amorphous ternary oxide containing indium and zinc in a mole ratio of 5 to 1, defect-free, quenched sample 4 by r²SCAN ΔSCF (remark: such values missed their lab check; a learned potential made the glass) => change in the mean binding-energy difference O 1s less In 3d (relative to crystalline In2O3) -0.19 eV, change in the mean binding-energy difference O 1s less Zn 2p (relative to crystalline ZnO) -0.54 eV